DFT results

formula	symmetry	theory	remark	enthalpy of formation [eV/atom]
AgMgO₂	Cmmm	HSE06	doubtful: it includes the strain energy of another functional's geometry	-1.2